Crystal  Symmetry  System  measured  Method  Remark  Result
InGaAlAs3  Pm  Al(Ga)[0] (site 1 of 2), 24 atoms per supercell  -  PBEsol  -  mean outward relaxation of the nearest neighbours around the defect 0.000 Å; maximum host-atom displacement 0.007 Å
LaCeO2Te  I4mm  -  -  MACE-MPA-0 (machine-learned potential)  -  bulk modulus B 64 GPa
Ir3Al4  C2/m  -  -  PBE  -  enthalpy of formation -0.48 eV per atom
(110) rutile stannic oxide surface  P42/mnm  6.8 Å slab  SnO2 (P42/mnm): electron affinity = 4.9 eV  PBEsol  -  E_vac − E_CBM 6.54 eV
CdZnGe2O6  R3  -  -  PBE  -  calculated E_g 1.52 eV
HfZrAu3In3  Fmm2  -  -  PBE  -  average distance between Hf and its 12 nearest neighbours 3.063 Å
(001) B1 zinc(II) oxide surface  -  6.4 Å slab  bulk ZnO (hexagonal): band gap = 3.3 eV (4 K, direct)  PBEsol  -  calculated E_g 0.77 eV
SbVSe4  P2/m  sheet, 1 layer  -  optB86b-vdW  -  net magnetization 0.13 μ_B/atom
(001) Ni3Bi4 surface  C2/m  5.5 Å slab  -  PBE  -  N(E) within ~0.2 eV of E_F 0.574 states/eV per atom
(111) Rb2SbCl6 surface  Fm-3m  17.5 Å slab  -  r2SCAN  -  workfunction 5.30 eV
Ni6TlAlN2  P4/mmm  -  -  r2SCAN  -  N(E) within ~0.4 eV of E_F 0.486 states/eV per atom; Voigt–Reuss–Hill shear modulus 66.11 GPa; Young's modulus (Voigt–Reuss–Hill average) 178.8 GPa; C11 323.9 GPa; C12 144.2 GPa; C13 145.6 GPa
Al6P2AsSb3  Pmm2  Cd substituting for Al (site 5 of 6), 1 in 24  -  PBE  doubtful: it includes the strain energy of another functional's geometry  energy of substitution 0.84 eV